ordered VS₁.₅Se₀.₅ (P-6m2), P-6m2 ordering, 15% unlike pairs / LDA / total magnetic moment per atom 0.18 μ_B/atom
europium zinc selenide Eu₂ZnSe₃ (I4/mmm) / rev-vdW-DF2 / total magnetic moment per atom 2.25 μ_B/atom
Fe-Mn-Ni compound Fe₂MnNi₂ (R-3m) / PBEsol (remark: doubtful) / total magnetic moment per atom 0.58 μ_B/atom
CaHoPd2 (Fm-3m) / rSCAN (remark: not the ground state) / total magnetic moment per atom 0.93 μ_B/atom
Co-Cu compound CoCu (P6₃/mmc), (0001) in-plane biaxial strain of +1.5% / PBEsol / total magnetic moment per atom 0.77 μ_B/atom
lithium nickel germanide LiNiGe (Pnma) / PBE / total magnetic moment per atom 0.00 μ_B/atom
KMnP (P4/nmm), +3% biaxial strain in the (001) plane / LAK (remark: not the ground state) / total magnetic moment per atom 1.12 μ_B/atom
Na2CoSiO4 (C2/m) / PBEsol / total magnetic moment per atom 0.38 μ_B/atom